Computed values

SiCl4 on alpha-cristobalite SiO2(101) bearing 4.9 surface NH2 groups per nm², coverage 0.61 per nm², intact
functional: HSE06-D3//r2SCAN+rVV10
remark: not checked against measurements; the surface is metastable, as it has a lower form
binding energy to the surface (negative if bound): -0.65 eV